DFT results

[DFT (PBEsol)] VRuNiGa (I-4m2, no. 119): C13 = 196.6 GPa, C33 = 318.6 GPa, C44 = 83.98 GPa, ν_VRH = 0.366
[HSE06 hybrid DFT] Cd4Se3Te (Pc), S substituting for Se (site 1 of 3), 1 in 12 (remark: doubtful: it includes the strain energy of another functional's geometry): energy of substitution = 0.03 eV